| Crystal | Symmetry | Case | Functional | Remark | Result |
|---|---|---|---|---|---|
| PtDySb | F-43m, cubic | (311) slab, outermost layer half a layer of Pt, subsurface Sb, from the bulk band edges | HSE | 4f levels left out | IP 4.37 eV |
| SrTiB₂O₆ | R-3, rhombohedral | (10-14) slab, outermost layer O, subsurface O and B, from the bulk band edges | r²SCAN | - | electron affinity 3.59 eV |